Simulation summary

When Sn₃Pd₄Co₂Sc₃ (space group I4/mmm) is calculated with DFT-LDA, the formation enthalpy is -0.77 eV atom⁻¹.

We ran r2SCAN+rVV10 on Mn₃SiBi₂ (space group P6̄m2) and found that its atomic volume is 21.4 A^3/atom.

We ran r2SCAN meta-GGA on Zn2SiO4 (space group Fd-3m) and found that its B0 is 211 GPa.

When Mn7Ir4Pt (space group P-4m2) is calculated with r2SCAN meta-GGA, the atomic volume is 13.9 A^3/atom.

When the (110) surface of W4Si (space group I4/m) is calculated with r2SCAN meta-GGA, the surface energy per unit area is 2.86 J/m^2.

When the (010) facet of vanadium pentoxide (V₂O₅) (space group Cc) is calculated with r2SCAN meta-GGA (remark: perhaps lowered by a distortion), the surface energy per unit area is 0.56 J/m^2.

When Na₃BI₆ (space group C2/m) is calculated with r2SCAN meta-GGA, the D_calc is 3.59 g/cm³ and the cohesive energy is 2.60 eV atom⁻¹.

When vanadium phosphorus trisulfide (VPS₃) (space group C2/m) (transition: Néel) is calculated with HSE06 fit to orders, the T_N^MF (HSE06, energy mapping) is 848 K, the paramagnetic Curie temperature θp by energy-mapping analysis with HSE06 is -918 K, the magnon bandwidth W from a fit to HSE06 energies of magnetic configurations is 143 meV and the HSE06 magnon velocity vm by the energy-mapping method is 56.3 km s⁻¹.